Simulation summary

r²SCAN predicts that Au on Ta's site in Ta4N5 [I4/m] has a Bader charge of Au of 0.24 e, a magnetic moment of Au of 0 μB, a relaxation volume of 10.7 Å³ and a shortest Au-N distance of 1.94 Å.

r²SCAN predicts that an Au substitutional on Ir (Au(Ir)) in IrSi [Pnma, #62] has a Bader charge of Au of -0.70 e, a magnetic moment of Au of 0 μB, a relaxation volume of 4.3 Å³, a shortest Au-Si distance of 2.51 Å and a shortest Au-Ir distance of 2.78 Å.